{"formula": "TcNa2I6", "sg": "#148", "case": "nanosheet, 2 layers thick", "xc": "LDA", "mean density of states in a window of roughly ±0.2 eV centred on E_F [states/eV per atom]": 1.096}
{"formula": "rock-salt lead(II) selenide", "xc": "GW (G0W0 from r2SCAN)", "calculated maximum gap around the Fermi energy [eV]": 0.727, "calculated E_gap (HOMO-LUMO) [eV]": 0.727, "lab value": "band gap 0.27 eV (halite)"}
{"formula": "Mo2TaTi(001) surface", "sg": "#63", "case": "9.0 Å thick film", "xc": "TM", "remark": "doubtful: it includes the strain energy of another functional's geometry", "surface formation energy [J m⁻²]": 2.8}
{"formula": "AgRuF6", "sg": "#148", "case": "neutral interstitial Ag, 32-atom supercell, elemental reference states", "xc": "PBEsol", "defect formation energy [eV]": 0.8}